formula; system; method; remark; result
the reaction NCCN* → 2 CN* on Mo(110); -; harmonic transition-state theory on r2SCAN+rVV10//rev-vdW-DF2; the same calculation in rev-vdW-DF2 missed its lab check on barriers; "log10 k_fwd (s⁻¹) at 200 °C 8.8; log10 k_fwd (s⁻¹) at 300 °C 9.6; log10 k_fwd (s⁻¹) at 400 °C 10.2; common logarithm of the rate constant of the back reaction in s⁻¹ per site, at 300 °C and unit coverages -0.5"
reaction Ru(cymene)(chd)* → Ru(cyclo[C(C(CH3)2)CHCHC(CH3)CHCH])(chd)* + H* on Ru(0001) precovered with 3.8 NH per nm²; 1.59 nm² cell, chd: 1,3-cyclohexadiene, cymene: p-cymene; harmonic transition-state theory on rev-vdW-DF2; "this method missed its lab check on clean surfaces' barriers; the barrier may be too high, as the path starts above the reactants' lowest state; may be too fast, as any rise to the separated fragments isn't counted"; "log10 k_fwd (s⁻¹) at 200 °C 9.4; log10 k_fwd (s⁻¹) at 300 °C 10.0; log10 k_fwd (s⁻¹) at 400 °C 10.5"
surface reaction cyclo[CCH(O)CH2CH2CCHCH2CH2](ads) → cyclo[CCH(O)CH2CH2CCHCH2CH](ads) + H(ads) on Rh(211); -; harmonic transition-state theory on optB88-vdW//rev-vdW-DF2; the same calculation in rev-vdW-DF2 missed its lab check on barriers; "log10 k_fwd (s⁻¹) at 200 °C 11.0; log10 k_fwd (s⁻¹) at 300 °C 11.4; log10 k_fwd (s⁻¹) at 400 °C 11.7; common logarithm of the rate constant of the back reaction in s⁻¹ per site, at 300 °C and unit coverages 5.8"